Calculated properties

Ti2B2C [R-3m], (01-15) surface by PET-MAD, on a structure that it relaxed and DFT didn't => MLIP adsorption energy E_ads of Cl at the MLIP-relaxed geometry -2.08 eV, adsorption energy E_ads of OH (structure optimized and energy computed with a machine-learning interatomic potential) -1.82 eV, adsorption energy difference E_ads(Cl) − E_ads(OH) from MLIP relaxations -0.25 eV
Cu2MnAl Heusler alloy, (100) facet by learned potential, on a structure that it relaxed and DFT didn't => MLIP adsorption energy E_ads of Cl at the MLIP-relaxed geometry -1.72 eV, adsorption energy E_ads of OH (structure optimized and energy computed with a machine-learning interatomic potential) -1.29 eV, adsorption energy difference E_ads(Cl) − E_ads(OH) from MLIP relaxations -0.42 eV
Heusler Cu2TiIn [Fm-3m], (110) facet by learned potential, on a structure that it relaxed and DFT didn't => MLIP adsorption energy E_ads of Cl at the MLIP-relaxed geometry -2.12 eV, adsorption energy E_ads of OH (structure optimized and energy computed with a machine-learning interatomic potential) -1.30 eV, adsorption energy difference E_ads(Cl) − E_ads(OH) from MLIP relaxations -0.81 eV
MgHg2 [Pnma], (210) surface by PET-MAD, on a structure that it relaxed and DFT didn't => MLIP adsorption energy E_ads of Cl at the MLIP-relaxed geometry -1.76 eV
NiRuAl2 [Fm-3m], (110) facet by learned potential, on a structure that it relaxed and DFT didn't => MLIP adsorption energy E_ads of Cl at the MLIP-relaxed geometry -1.32 eV, adsorption energy E_ads of OH (structure optimized and energy computed with a machine-learning interatomic potential) -0.91 eV, adsorption energy difference E_ads(Cl) − E_ads(OH) from MLIP relaxations -0.41 eV